Computed values

Rh₂Pt₆Zn in #136 by DFT-r2SCAN → R(450 nm) 68 %, R(550 nm) 73 %, R(633 nm) 74 %, R(650 nm) 74 %